When neutral Ru on the Ni site (Ru(Ni)) in RuNiGaAl (space group Pmmm) (supercell size: 32 atoms, reference: pure elements) is calculated with PET-OMat-S (machine-learned potential), the formation enthalpy is 0.11 eV.
We ran DFT (PBEsol) on a neutral Se-site vacancy (V(Se)) (next to 4 Cd) in Cd4ZnS3Se2 (space group Cm) (supercell size: 30 atoms, reference: pure elements) and found that its formation enthalpy is 2.47 eV.